First-principles data

When Au2HgSnSeTe3 (Cm) is calculated with AM05, the atomic volume is 31.4 Å³ per atom.